rhombohedral ZnAlAsSe [R3m], N_Se center, in the growth that favours it most; r2SCAN with HSE06 band edges; formation energy with the Fermi level at midgap: 2.21 eV
cubic Ca₃Ag₈ [Im3̄m], Cu in dilute solid solution; DFT-r2SCAN (remark: it replaces Ag; with a chemical potential of -0.1 eV for the replaced atom); dissolution energy from the elemental solute: 0.22 eV
orthorhombic GaAsO₄(011) slab [C222₁], top layer half a plane of O, then O, from the bulk band edges; DFT-HSE06; ionisation energy: 10.46 eV
tetragonal Au₂AgAl(001) slab [P4/mmm], top layer half a plane of Ag, then Au; DFT-r2SCAN; work function Φ: 3.93 eV
monoclinic Bi₂TeO₆ [P2₁/c], Sn_Bi center; r2SCAN with HSE06 band edges; ZPL energy for electron capture by the 0 charge state: 2.51 eV; relaxation energy for electron capture in charge state 0: 1.16 eV; mean phonon energy ħω for electron capture at q = 0: 49 meV; lower-bound Huang-Rhys factor for capture of an electron by the defect with charge 0: 23.8; classical barrier for nonradiative electron capture in the 0 charge state: 0.39 eV; photoluminescence peak energy for radiative recombination of a conduction-band electron with the defect in charge state 0: 1.35 eV
beta-Si₃N₄, P_Si-Ge_Si complex; DFT-HSE06; binding energy for EF at the VBM (positive = bound): 0.06 eV; binding energy for EF at midgap (positive = bound): 0.06 eV; binding energy for neutral pair from neutral constituents (positive = bound): 0.20 eV
monoclinic SrSeO₃ [P2₁/c], Li_Sr center; DFT-HSE06 (remark: further charges may be stable); charge-state transition level (+/0) referenced to the VBM: 0.06 eV; charge-state transition level (+/0) under the CBM: 5.83 eV; charge-state transition level (0/-) referenced to the VBM: 0.68 eV; charge-state transition level (0/-) under the CBM: 5.21 eV
beta-Ga2O3 [C2/m], vacancy of Ga next to interstitial H; DFT-r2SCAN (remark: the host may rearrange around v_Ga–H_i(+1); v_Ga–H_i can rearrange into a lower defect; v_Ga can rearrange into a lower defect); binding energy for (V_Ga–Hᵢ)⁺ from V_Ga⁰ + Hᵢ⁺ (positive = bound): 1.72 eV
tetragonal Ca₂NiN₂(101) slab [I4/mmm], top layer Ca, then N; DFT-r2SCAN; γ_surf: 1.34 J/m2
Y2Ti2O7 [C2/m], (110) surface, ending in O over O and Y, from the bulk band edges; DFT-r2SCAN; ionisation energy: 7.15 eV
2H-MoS₂ [P6₃/mmc], Hᵢ-Hᵢ complex; DFT-HSE06; binding energy for (Hᵢ–Hᵢ)⁰ from Hᵢ⁰ + Hᵢ⁰ (positive = bound): 2.18 eV
scheelite-type KTcO₄, Cl_O center; r2SCAN with HSE06 band edges; emission FWHM at 300 K for hole capture in charge state 0: 0.62 eV
GdAgSi [P-62m], (10-10) surface, ending in half a plane of GdAgSi over Ag; DFT-r2SCAN; γ_surf: 1.45 J/m2
SrZn2(AsO4)2 [P21/c], Li on Zn's site, site 4e at 0.43 0.07 0.72; r2SCAN with HSE06 band edges (remark: further charges may be stable); ZPL energy for electron capture by the 0 charge state: 3.22 eV; relaxation energy for electron capture in charge state 0: 1.33 eV; mean phonon energy ħω for electron capture at q = 0: 62 meV; lower-bound Huang-Rhys factor for capture of an electron by the defect with charge 0: 21.3; classical barrier for nonradiative electron capture in the 0 charge state: 0.67 eV; photoluminescence peak energy for radiative recombination of a conduction-band electron with the defect in charge state 0: 1.89 eV
orthorhombic Y₃C [Immm]; r2SCAN+rVV10; formation energy: -0.27 eV per atom
cubic Rb₂PtCl₆ [Fm3̄m], Rb_Pt center, in the growth that favours it most; r2SCAN+rVV10 with HSE06 band edges; formation energy with the Fermi level at midgap: 5.10 eV
monoclinic Rb₂(OH)Br [P2₁/m], Ba_Rb center, site 2e at 0.22 0.25 0.96; DFT-HSE06; charge-state transition level (+/0) referenced to the VBM: 4.87 eV; charge-state transition level (+/0) under the CBM: 0.18 eV
tetragonal MnPd₅S(100) slab [P4/mmm], top layer MnPd₂, then Pd₃S and, on the other side, top layer Pd₃S, then MnPd₂; DFT-r2SCAN; average surface energy: 1.40 J/m2; average tensile surface stress (τ11 + τ22)/2: 1.4 N/m
L10 CuAu(001) slab [P4/mmm], top layer half a plane of Au, then Cu; DFT-r2SCAN; work function Φ: 4.80 eV
tetragonal MgBeS₂ [I4̄2d], Mg_Be center; DD-RSH-CAM; charge-state transition level (2+/0) referenced to the VBM: 0.18 eV; charge-state transition level (2+/0) under the CBM: 4.82 eV
3R-MoSeS [R3m], N_S center, in the growth that favours it most; r2SCAN+rVV10 with HSE06 band edges; formation energy with the Fermi level at midgap: 1.16 eV
triclinic ordered Hf₀.₇₅Zr₀.₂₅O₂ [P1̄], V_O center, site 2i at 0.43 0.35 0.83; DD-RSH-CAM (remark: further charges may be stable); charge-state transition level (2+/+) referenced to the VBM: 4.25 eV; charge-state transition level (2+/+) under the CBM: 2.33 eV; charge-state transition level (+/0) referenced to the VBM: 4.81 eV; charge-state transition level (+/0) under the CBM: 1.77 eV
tetragonal YZr₂N₃(101) slab [I4/mmm], top layer half a plane of Y, then N; DFT-r2SCAN; γ_surf: 2.30 J/m2
orthorhombic MgB₂C₂ [Cmce], Hᵢ center, in the growth that favours it most; r2SCAN with HSE06 band edges; formation energy at the VBM for charge state +1: 0.44 eV; formation energy at the VBM for charge state -1: 3.08 eV
monoclinic C₂H₁₀N₂O₆P₂Zn₂ [P2₁/c], S_O center, site 4e at 0.01 0.67 0.5; r2SCAN+rVV10 with HSE06 band edges; N_unpaired (q = +1): 1; N_unpaired (q = 0): 0.00; N_unpaired (q = -2): 0.00
trigonal BiFeIrO₆(101̄2) slab [P3̄1c], top layer O, then O, O and O; DFT-r2SCAN; work function Φ: 6.15 eV
monoclinic La₂Zr₂O₇ [C2/m], Zrᵢ center; DD-RSH-CAM (remark: further charges may be stable); charge-state transition level (4+/3+) referenced to the VBM: 4.37 eV; charge-state transition level (4+/3+) under the CBM: 2.83 eV; charge-state transition level (3+/2+) referenced to the VBM: 5.19 eV; charge-state transition level (3+/2+) under the CBM: 2.01 eV; charge-state transition level (2+/+) referenced to the VBM: 5.81 eV; charge-state transition level (2+/+) under the CBM: 1.40 eV
Ba2TeF2 [I4/mmm], (103) surface, ending in F over Ba, from the bulk band edges; r2SCAN+rVV10; ionisation energy: 3.89 eV
triclinic CaB₂O(OH)₆·2H₂O(011) slab [P1̄], top layer H, then H; r2SCAN+rVV10; outward displacement of the outermost H atoms relative to the slab centre: -0.02 Å
trigonal BaCa₂Se₃(101̄1) slab [P3̄m1], top layer half a plane of Se, then Ca, Se and Ba, from the bulk band edges; DFT-HSE06; E_vac − E_CBM: 2.64 eV
cubic ordered Mg₀.₇₅Zn₀.₂₅Te(110) slab [P4̄3m], top layer Mg₂Te₂, then MgZnTe₂, from the bulk band edges; DFT-HSE06; E_vac − E_CBM: 3.29 eV
triclinic C₁₆H₁₅NO₃S₂ [P1̄], V_O center, site 2i at 0.31 0.59 0.28; r2SCAN+rVV10 with HSE06 band edges; charge-state transition level (0/-) referenced to the VBM: 2.87 eV; charge-state transition level (0/-) under the CBM: 0.48 eV